Calculated properties

formula & symmetry & functional & formation energy from the elements [eV atom⁻¹] \\
\hline
Cs2BaPu2O7 & I4/mmm & r²SCAN & -2.8 \\
GeClF3 & P21 & r2SCAN+rVV10 & -2.2 \\
A-site-ordered perovskite HoCu₃Mn₄O₁₂ & - & r2SCAN+U & -1.9 \\
N1 O1 Sn2 Y6 & Fm-3m & r²SCAN & -1.4 \\
lithium cobalt germanide (LiCo$_2$Ge) & Fm-3m & r²SCAN & -0.1 \\
magnesium tin silicide (Mg$_4$SnSi) & P4/mmm & r²SCAN & -0.2 \\
intermetallic ZrCo$_3$Al$_2$ & P4/mmm & r²SCAN & -0.4 \\
cerium osmium platinum silicide (Ce$_2$OsPt$_3$Si$_4$) & P-4m2 & r²SCAN & -1.1 \\